crystal; symmetry; theory; incompressibility [GPa]
NaCaBeSi₂O₆F; P2₁2₁2₁; r²SCAN; 102
intermetallic Au₆Cd₈Al; R-3; r²SCAN; 90
copper tantalum telluride (Cu₃TaTe₄); P-43m; r²SCAN+rVV10; 38
AuGeTe; Pmn2₁; r²SCAN; 27
intermetallic ScMg₂Rh₃; P4/mmm; r²SCAN; 134
Cs₂SnSb₂S₆; P-3; r²SCAN+rVV10; 31
Bi6IO12; R-3; r²SCAN+rVV10; 84
Nb2VB6; P6/mmm; r²SCAN; 295
Ge₂WO₅; P2₁/c; r²SCAN+rVV10; 22
KSn4S8; C2/m; r²SCAN+rVV10; 25
cobalt iron oxide (Co₂FeO₄); Imma; r²SCAN; 202
Hf3Se2; I4/mmm; r²SCAN+D4; 61
scandium tungsten oxide (ScWO₄); Cmmm; r²SCAN+U; 218
intermetallic V₇Pd; I4/mmm; r²SCAN; 203
NiTeO₄; P2₁/c; r²SCAN+U; 164
strontium gallium oxide (Sr₃Ga₄O₉); P-1; r²SCAN; 82